According to PBEsol, the band of the antisymmetric Si-H stretch of SiH2 bonded to Cl and Ge (one mode per cell) at the reacting site after the step SiH2Cl2(g) → SiH2Cl* + Cl* (at the two atoms of one dimer (bare Si and bare Ge)) on H/Si(001)-(2×1) (fully covered apart from the reacting sites) (2.4 nm² cell) (remark: not checked against measurements; the product may have lower forms) has an IIR per cell (E ⊥ surface) of 0.0 km/mol.
At the r2SCAN+rVV10 level, the band of the symmetric C-H stretch of CH3 bonded to C (mixed with the symmetric C-H stretch of CH2 bonded to two C; one mode per cell) at the reacting site after the step O-H* + Si(nPr)Cl3 → O-Si(nPr)Cl2* + HCl on (101) surface of α-cristobalite SiO2 with 4.9 Q³ silanols/nm² (1.6 nm² cell) (remark: not checked against measurements; the product may have lower forms) shows an IIR per cell (E ⊥ surface) of 0.6 km/mol.